DFT results

With r2SCAN, we obtain for the (C_Ge–O_i) defect complex in diamond-cubic Ge (at the measured lattice, charge 0, Cs symmetry, local vibrational mode: the 4th highest of 5) a KE(defect C)/KE(mode) of 0.94, a squared amplitude of the normalised mass-weighted eigenvector on a Ge atom 2.12 Å from the defect C, larger of 2 such values of 0.02, a lesser of the fractional contributions to the mode kinetic energy from the 2 Ge neighbours 2.12 Å away from the C of the defect of 0.02 and an angular deviation from ⟨110⟩ of the motion of the carbon atom in the defect of 0 deg.

With r2SCAN, we obtain for B on Ga's site next to Cd on Ga's site in wurtzite GaN (space group P63mc) (charge -1, C1 symmetry, local vibrational mode: the 2nd highest of 7) (remark: may lie within the host's longitudinal optical band) a KE(defect B)/KE(mode) of 0.24, a fraction of the mode's kinetic energy on one N atom 1.57 Å from the defect B atom of 0.20, a fraction of the mode's kinetic energy on one N atom 1.65 Å from the defect B atom of 0.11, a fractional contribution of a nearby nitrogen atom to the kinetic energy of the mode (greater of 2 such contributions) of 0.10, a mode kinetic energy fraction on the smaller contributor of 2 nearby N atoms of 0.07 and a fraction of the mode's kinetic energy on one N atom 1.69 Å from the defect B atom of 0.06.